Simulation summary

titanium diboride (space group P6/mmm, no. 191), AlB2-type structure, in tension along [2-1-10], other stresses relaxed by RPBE (remark: not checked against measurements; in r2SCAN an instability sets in before the peak) -> engineering strain at the peak of the tensile stress–strain curve 25 %
dititanium nitride (space group P42/mnm, no. 136), anti-rutile-type structure, in tension along [100], other stresses relaxed by DFT (PBEsol) (remark: not checked against measurements) -> engineering strain at the peak of the tensile stress–strain curve 27.5 %
VC (space group Fm-3m), in tension along [111], other stresses relaxed by DFT (r2SCAN) (remark: not checked against measurements; run without spin, though a magnetic state lies lower at the highest stress; in r2SCAN an instability sets in before the peak) -> engineering strain at the peak of the tensile stress–strain curve 35 %
tin dioxide (space group P42/mnm, no. 136), rutile-type structure, in tension along [110], other stresses relaxed by RPBE (remark: not checked against measurements; in r2SCAN an instability sets in before the peak) -> engineering strain at the peak of the tensile stress–strain curve 13.6 %
HfB2 (space group P6/mmm), AlB2-type structure, in tension along [10-10], other stresses relaxed by RPBE (remark: not checked against measurements) -> engineering strain at the peak of the tensile stress–strain curve 11.2 %
aluminum phosphide (space group F-43m, no. 216), in tension along [100], other stresses relaxed by DFT (r2SCAN) (remark: not checked against measurements; in r2SCAN an instability sets in before the peak) -> engineering strain at the peak of the tensile stress–strain curve 37.5 %
silicon carbide (space group F-43m, no. 216), in tension along [221], other stresses relaxed by DFT (PBEsol) (remark: not checked against measurements) -> engineering strain at the peak of the tensile stress–strain curve 17.5 %
Ni3Al (space group Pm-3m), L12 structure, in tension along [111], other stresses relaxed by DFT (PBEsol) (remark: not checked against measurements; in PBEsol an instability sets in before the peak) -> engineering strain at the peak of the tensile stress–strain curve 25 %
lithium fluoride (space group Fm-3m, no. 225), in tension along [111], other stresses relaxed by DFT (r2SCAN) (remark: not checked against measurements; in r2SCAN an instability sets in before the peak) -> engineering strain at the peak of the tensile stress–strain curve 47.5 %
pentatitanium trisilicide (space group P63/mcm, no. 193), Mn5Si3-type structure, in tension along [10-10], other stresses relaxed by RPBE (remark: not checked against measurements; in r2SCAN an instability sets in before the peak) -> engineering strain at the peak of the tensile stress–strain curve 25 %
AlAs (space group F-43m), in tension along [210], other stresses relaxed by RPBE (remark: not checked against measurements) -> engineering strain at the peak of the tensile stress–strain curve 26.4 %
niobium (space group Im-3m, no. 229), in tension along [111], other stresses relaxed by RPBE (remark: not checked against measurements; in r2SCAN an instability sets in before the peak) -> engineering strain at the peak of the tensile stress–strain curve 35 %
equiatomic iron-cobalt (space group Pm-3m, no. 221), in tension along [100], other stresses relaxed by RPBE (remark: not checked against measurements; the functionals may not fail in the same way) -> engineering strain at the peak of the tensile stress–strain curve 13.2 %
IrO2 (space group P42/mnm), rutile-type structure, in tension along [001], other stresses relaxed by RPBE (remark: not checked against measurements; in r2SCAN an instability sets in before the peak) -> engineering strain at the peak of the tensile stress–strain curve 15 %